Simulation summary

When trigonal PbRuTeO6 (P312, #149) is calculated with r2SCAN, the energy separation to the next valence band of the same spin is 0.61 eV.

We ran r2SCAN+U on monoclinic Mn2V2O7 (P2_1/c, #14) and found that its energy separation to the next valence band of the same spin is 0.00 eV.

When rhombohedral Ba2SrCo2O6 (R-3m, #166) is calculated with r2SCAN+U, the energy separation to the next valence band of the same spin is 0.00 eV.

When monoclinic InCrBr3 (P2_1/c, #14) is calculated with r2SCAN+U+rVV10, the energy separation to the next valence band of the same spin is 0.00 eV.

When orthorhombic YCrS3 (Pnma, #62) is calculated with r2SCAN, the energy separation to the next valence band of the same spin is 0.04 eV.

We ran r2SCAN on rhombohedral Li3SrMnN3 (R-3, #148) and found that its energy separation to the next valence band of the same spin is 0.01 eV.

We ran r2SCAN+rVV10 on monoclinic CuAuF5 (C2/c, #15) and found that its energy separation to the next valence band of the same spin is 0.00 eV.

When monoclinic C8H23Cl2N3V (Cc, #9) is calculated with r2SCAN+rVV10, the energy separation to the next valence band of the same spin is 0.00 eV and the energy offset to the valence-band maximum of the other spin channel is 1.73 eV.